Computed values

Crystal & System & Method & Remark & ω$_{harm}$ [cm⁻¹] \\
\hline
amorphous SiO2 with 4.1 OH per nm² & band of the rock of CH3 bonded to C (mixed with the C-C stretch of CH2 bonded to C and Si; wag of CH2 bonded to C and Si; one mode per cell) at the reacting site after the step O-H* + O-Si(nPr)Cl2* → (O)2Si(nPr)Cl* + HCl (earlier: Si(nPr)Cl3 binds at O-H and loses Cl as HCl), 1.5 nm² cell & rev-vdW-DF2 & such values missed their lab check in r2SCAN+rVV10; one small patch, and a learned potential made the glass; the product may have lower forms & 1054 \\